formula & symmetry & method & remark & enthalpy of formation [eV per atom] \\
\hline
TiMo2Pt & Ama2 & LAK & doubtful: it includes the strain energy of another functional's geometry & -0.4 \\